crystal; space group; case; functional; theoretical lowest direct bandgap [eV]
BaHI; P4/nmm; applied [100]–[001] shear of +3.38%; HSE06 hybrid DFT; 3.809